{"formula": "Al8SbAs7", "sg": "F-43m", "case": "interstitial K, an ordered alloy", "xc": "r²SCAN", "potassium Bader net charge at a total defect charge of +1 [e]": 0.59}
{"formula": "amorphous 2:1:3 indium-gallium-zinc oxide", "case": "O atom (bonded to 1 In, 1 Ga and 2 Zn; 3.99 Å from the defect) at interstitial H (charge +1; as a hydroxyl; nearest metals In at 2.4 Å, Zn at 2.4 Å, Zn at 2.5 Å, Zn at 2.6 Å and Zn at 2.7 Å)", "xc": "r²SCAN", "remark": "not checked against measurements; a learned potential made the glass; without the cell's charged background, about 0.2 eV higher per unit of positive charge; with the core hole its sign may differ", "initial-state ΔBE(O 1s) vs. the O mean in the defect-free film [eV]": 0.61, "initial-state ΔBE(O 1s) vs. the same atom without the defect [eV]": 0.17}
{"formula": "Ga2O3 in the amorphous state", "case": "Ga atom (bonded to 5 O; 3.11 Å from the defect) at an O vacancy holding one H (charge +1; as H on metal; the missing O was bonded to 3 Ga; nearest metals Ga at 1.6 Å, Ga at 2.8 Å, Ga at 3.0 Å, Ga at 3.1 Å and Ga at 3.3 Å)", "xc": "HSE06 on r2SCAN geometries", "remark": "such values missed their lab check; a learned potential made the glass", "⁷¹Ga quadrupolar coupling constant C_Q [MHz]": -17.3}
{"formula": "isolated Re adatom on Cu(110)", "xc": "transition-state theory on PBEsol with r2SCAN+rVV10's prefactor", "remark": "the same calculation in r2SCAN+rVV10 missed its lab check on barriers; the adatom is metastable, as it's lower once it enters or rearranges the surface; functionals disagree on its spin", "hop frequency per pathway in the second easiest direction at 25 °C [s⁻¹]": 1.2e-23, "hop frequency per pathway in the second easiest direction at 100 °C [s⁻¹]": 1.6e-16, "hop frequency per pathway in the second easiest direction at 250 °C [s⁻¹]": 2.1e-08, "hop frequency per pathway in the second easiest direction at 400 °C [s⁻¹]": 0.00068}
{"formula": "cubic cadmium telluride", "case": "defect pair of a Cd-site vacancy and F incorporated on the Te sublattice (VCd–FTe), charge +1, Cs symmetry", "xc": "r²SCAN", "remark": "the structure may be metastable in r2SCAN", "average distance between the defect F and its 2 neighbouring Cd atoms in a supercell of 64 lattice sites sampled at a single k-point [Å]": 2.191, "total spin moment m_spin [Bohr magnetons]": 0}
{"formula": "Nb-site V in amorphous Ni60Nb40", "case": "mean over sites", "xc": "PBEsol on r2SCAN geometries", "remark": "not checked against measurements; a learned potential made the glass; only 2 sites gave a value; sites were chosen for an easy hop of the host's atom", "dopant–vacancy pair binding energy, adjacent Nb vacancy, positive if attractive [eV]": -0.09, "energy barrier for hopping into an adjacent Nb vacancy [eV]": 0.87}
{"formula": "gas-phase dissociative ionization e⁻ + TiCl2(OMe)2 → TiCl(OMe)2⁺ + Cl + 2 e⁻", "xc": "CCSD(T)//ωB97X-D3(BJ)", "remark": "not checked against measurements; some of this molecule's thresholds have a large triples correction", "thermodynamic threshold energy at 0 K [eV]": 11.51}
{"formula": "YAG (YAG)", "case": "Gd incorporated on the Al sublattice (GdAl), on the 16a site with 6 O neighbours at a mean 1.92 Å, with the pure elements as reservoirs", "xc": "r2SCAN with HSE06 band edges", "remark": "the guest's 4f shell is frozen; not checked against measurements", "midgap formation energy [eV]": 0.61, "q minimizing the formation energy E_f(q) at E_F = E_g/2 above the VBM [e]": 0.00}
{"formula": "aqueous oxidation of the Si-Si bond of SiH2-SiH2 in the ring SiH2(SiH2)4 (a cluster model of amorphous silicon) by peracetic acid", "case": "3 further explicit waters, etchant at 1 mol/L, multistep oxidation", "xc": "ωB97M-V/SMD//B3LYP-D4", "remark": "this method missed its lab check; in ωB97M-V/SMD it lies below a neighboring minimum, so is no barrier from that side", "ΔG‡(TS1) relative to separated reactants (Si–O formation + 3 H transfers, 25 °C) [kJ mol⁻¹]": 95.4}
{"formula": "reaction Rh(acac)(cod)* + O* → Rh(cyclo[CH2CH2CHCHCH2CHCHCH])(acac)* + OH* on Rh(111) precovered with 5.1 O per nm²", "case": "1.57 nm² cell, acac: acetylacetonate, cod: 1,5-cyclooctadiene", "xc": "RPBE//rev-vdW-DF2", "activation barrier from reactants adsorbed at infinite separation [eV]": 1.16}
{"formula": "aminated monoclinic HfO2(001), with 3.8 bridging NH2 and 3.8 bridging OH per nm²", "case": "N atom (in C8H25HfN4; bonded to 2 C and Hf; one of 3 alike) of reacted Hf(NMe2)4 (turned into C8H25HfN4 (with H from the slab, on N and O)), coverage 0.95 per nm²", "xc": "HSE06 ΔSCF on r2SCAN+rVV10 geometries", "remark": "its lab check passed, but had no case like this; the surface is metastable, as it has a lower form; other products may be lower", "N 1s core ionization energy (relative to the vacuum level of the surface with no adsorbate, calibrated using one experimental peak) [eV]": 402.10}
{"formula": "4H-silicon carbide", "sg": "P63mc", "case": "defect pair of S incorporated on the C sublattice and P incorporated on the Si sublattice (SC–PSi), in its lowest form at each charge", "xc": "r²SCAN", "remark": "not checked against measurements", "min eig(P_ij), elastic dipole tensor, q = +1, E_F − E_VBM = 0 (positive for expansion) [eV]": 8.1, "intermediate principal double-force moment of the defect (elastic dipole, positive = expansive), charge +1, Fermi level at the top of the valence band [eV]": 12.8, "P_1 in the +1 charge state for E_F = E_v (elastic dipole principal values ordered P_1 ≥ P_2 ≥ P_3, positive for dilatation of the crystal) [eV]": 21.6}
{"formula": "OH-terminated α-cristobalite SiO2(101) with 4.9 single Si-OH groups per nm²", "case": "band of the Si-O stretch of OH bonded to Si (mixed with the bend of OH bonded to Si; motion of the slab's own bonds; 5 modes per cell) at the reacting site before the step O-H* + SiH3(NiPr2) → O-SiH3* + HNiPr2, 1.6 nm² cell", "xc": "PBEsol", "remark": "not checked against measurements; rough, from few k-points", "total in-plane IR intensity per cell (both components added) [km/mol]": 610}
{"formula": "HfZrO4", "sg": "Pc", "case": "Ta on Hf's site, net spin 1 μB at charge 0 and 2 μB at charge -1", "xc": "HSE06", "remark": "the host also self-traps holes; such energies were too low in their lab check", "vertical emission energy for radiative capture of a hole by the defect in charge state -1 [eV]": 4.25}
{"formula": "NH2/TaC(100), clean surface", "case": "coverage 0.78 per nm², intact", "xc": "r2SCAN+rVV10", "E_def,surf [eV]": 0.87, "E_def(adsorbate) [eV]": 0.05, "ΔE_int of the deformed adsorbate and slab [eV]": -4.05, "nonlocal dispersion contribution to the adsorption energy [eV]": -0.11, "zero-point energy change upon adsorption (ΔZPE) [eV]": 0.15, "highest normal-mode wavenumber of the adsorbate in the harmonic approximation [cm⁻¹]": 3629}
{"formula": "W2C", "sg": "P-31m", "case": "F trapped at a vacancy of C, the lowest of the inequivalent C sites, F next to 6 W and 1 C, including the vacancy's formation, F taken from HF with release of H2, removed C referred to the pure element", "xc": "RPBE on rescaled r2SCAN geometries", "remark": "not checked against measurements", "energy of solution ΔE_sol (ZPE not included) [eV]": 3.38, "solution energy including r2SCAN zero-point energy [eV]": 3.32}
{"formula": "inward transport of atomic nitrogen at the NbSi2 (10-12) facet terminated by silicon", "case": "1.0 N atoms/nm², from its most stable site on the surface to that up to 2.15 Å deep", "xc": "rev-vdW-DF2", "remark": "not checked against measurements", "overall electronic energy barrier (w/o ZPVE) [eV]": 1.88, "ZPE(TS) − ZPE(IS) [eV]": -0.03, "pre-exponential factor at 300 °C [s⁻¹]": 8.3e+12}
{"formula": "wurtzite gallium nitride", "sg": "P63mc", "case": "defect pair of a Be interstitial and Al incorporated on the Ga sublattice (Be_i–Al_Ga), charge +2, Cs symmetry, local vibrational mode: the 5th highest of 10 found about its light atoms, in a phonon gap", "xc": "r²SCAN", "remark": "further local modes may be missing", "fraction of the mode's kinetic energy on one N atom 1.85 Å from the defect Al atom": 0.02}
{"formula": "gaseous WO2(NEtMe)2", "case": "name: bis(ethylmethylamido)dioxotungsten", "xc": "G0W0@ωB97X-D3(BJ)//ωB97X-D3(BJ)", "remark": "not checked against measurements", "ionisation energy of occupied level 19, counted from the highest, degenerate levels grouped [eV]": 22.1, "ionisation energy of occupied level 20, counted from the highest, degenerate levels grouped [eV]": 24.3, "ionisation energy of occupied level 21, counted from the highest, degenerate levels grouped [eV]": 26.9, "ionisation energy of occupied level 22, counted from the highest, degenerate levels grouped [eV]": 27.4, "ionisation energy of occupied level 23, counted from the highest, degenerate levels grouped [eV]": 27.8, "ionisation energy of occupied level 24, counted from the highest, degenerate levels grouped [eV]": 28.0}
{"formula": "sinoite (disilicon dinitride oxide)", "case": "Co incorporated on the Si sublattice (CoSi), charge 0, spin 5/2, about C1 symmetry, nucleus: O with 1 Si at 1.60 Å and 1 Co at 1.78 Å, 1.78 Å from the atom with the most spin", "xc": "r2SCAN on HSE06 geometries", "¹⁷O quadrupolar coupling constant C_Q [MHz]": -3.19, "local spin population from Voronoi analysis [electrons]": 0.290}
{"formula": "Mn/ML-MoS2 (single adatom) at 3% biaxial tension", "xc": "PBEsol", "remark": "the same calculation in r2SCAN+rVV10 missed its lab check on metal adatoms; functionals disagree on its spin", "ΔE_ads from the free atom (negative = exothermic) [eV]": -1.962}
{"formula": "a single Os adatom on monolayer MoTe2", "xc": "HSE06//r2SCAN+rVV10", "remark": "the same calculation in r2SCAN+rVV10 missed its lab check on barriers; the adatom is metastable, as it's lower once it enters or rearranges the surface", "minimum activation energy for surface diffusion by hopping [eV]": 1.347}
{"formula": "IrAl", "sg": "Pm-3m", "case": "Ta migration by the vacancy mechanism, on Al's site, paired with a vacancy of Al", "xc": "optB86b-vdW on r2SCAN geometries", "remark": "not checked against measurements; may not be converged with the cell's size", "impurity–vacancy binding energy (positive if attractive) [eV]": 0.28}
{"formula": "Si adatom on freestanding monolayer 1T-PtSe2", "xc": "r2SCAN+rVV10", "remark": "depends on the cell's size; the same atoms are lower as another defect; not checked against measurements", "formation energy when neutral (from diamond-structure Si) [eV]": 1.23}
{"formula": "Al(C2H5)(dmap)* → Al(C2H5)* + dmap* step on the Al-terminated (100) facet of NiAl", "case": "dmap: 1-dimethylamino-2-propoxide", "xc": "harmonic transition-state theory on r2SCAN+rVV10//rev-vdW-DF2", "remark": "the same calculation in rev-vdW-DF2 missed its lab check on barriers", "log10 of the forward rate coefficient in s⁻¹ at 200 °C": 7.3, "log10 of the forward rate coefficient in s⁻¹ at 300 °C": 8.3, "log10 of the forward rate coefficient in s⁻¹ at 400 °C": 9.0, "log10 of the reverse rate constant in s⁻¹ at 300 °C, per site at unit coverages": 5.1}
{"formula": "amorphous indium-gallium oxide (1:5 In:Ga)", "case": "Ga atom (bonded to 5 O; to 4 O without the defect; 3.94 Å from the defect) at interstitial H (charge +1; as a hydroxyl; nearest metals Ga at 2.4 Å, Ga at 2.6 Å, Ga at 2.9 Å, Ga at 2.9 Å and In at 3.1 Å)", "xc": "r²SCAN", "remark": "such values missed their lab check; a learned potential made the glass; includes a lasting rearrangement of the glass; the sign means little, as η is near 1", "⁷¹Ga quadrupolar coupling constant C_Q [MHz]": 14.1, "EFG asymmetry parameter η": 0.91}
{"formula": "amorphous 3:1:1 indium-gallium-zinc oxide", "case": "In atom (bonded to 5 O; 3.59 Å from the defect) at an O vacancy holding one H (charge -1; as H on metal; the missing O was bonded to 2 In and 2 Zn; nearest metals Zn at 1.7 Å, In at 1.9 Å, Zn at 2.2 Å, In at 2.4 Å and Zn at 3.3 Å)", "xc": "HSE06 on r2SCAN geometries", "remark": "such values missed their lab check, which had only other elements; a learned potential made the glass; it may ionize in a larger cell; metals trap two of the electrons, and in HSE06 such forms are almost never as stable as charge +1", "C_Q(¹¹⁵In) [MHz]": 143}
{"formula": "amorphous Al2O3 on amorphous InGaZnO4", "case": "added Sn atom (bonded to 5 O at 1.96 to 2.13 Å; 0.5 Å into the amorphous InGaZnO4 from the interface) at Sn on Ga's site with added H (charge +2; 1.1 Å into the amorphous InGaZnO4 from the interface) in a stack", "xc": "r2SCAN ΔSCF on HSE06 geometries", "remark": "atoms' shifts narrowly missed their lab check; one small model of the interface; includes a wider rearrangement of the stack", "Sn 3d5/2 BE vs. amorphous InGaZnO4 VBM (calibrated to one measured line) [eV]": 485.77}
{"formula": "germanium-I", "case": "substitutional Pt (PtGe), at the measured lattice, charge -1, spin 1/2, about Cs symmetry, nucleus: Pt with 4 Ge at 2.37 to 2.39 Å, part of the defect and with the most spin", "xc": "DD-PBE0 on HSE06 geometries", "remark": "transition-metal guests' couplings missed their lab check; sensitive to the k-mesh; much of the isotropic part may be the PAW potential's error; rough, as it's sensitive to the k-mesh; the orbital term is left out, and may be large", "¹⁹⁵Pt isotropic hyperfine constant [MHz]": -143}
{"formula": "dissociation of Ir(CH2CHCH2)3* into Ir(CH2CHCH2)2* and CH2CHCH2* on the Ir(211) surface precovered with CH2CHCH2 at 2.2 nm⁻²", "case": "1.82 nm² cell", "xc": "harmonic transition-state theory on RPBE//rev-vdW-DF2", "remark": "may be too fast, as any rise to the separated fragments isn't counted", "log10 of the reactive sticking probability at 300 °C, assuming no blocking by the layer": -16.3}
{"formula": "zinc-blende boron nitride", "case": "defect pair of a B-site vacancy and C incorporated on the B sublattice (VB–CB), charge 0, spin 1, about Cs symmetry, nucleus: N with 3 B at 1.51 to 1.52 Å, 2.75 Å from the atom with the most spin, mean of 2 alike", "xc": "HSE06", "p contribution to the site's PAW-sphere spin magnetisation [electrons]": 0.387}
{"formula": "single C atom inserted into amorphous Ta50C25N25", "case": "in one cell, at the highest saddle of the easiest endless path, with nearby atoms C 1.33, Ta 1.96, Ta 2.23, Ta 2.34 Å away", "xc": "r²SCAN", "remark": "a learned potential made the glass", "Bader effective charge of C [e]": -1.21, "approximate volume change per added C atom [Å^3]": 10.6, "max. host atom displacement (Ta moves most) [Å]": 0.69}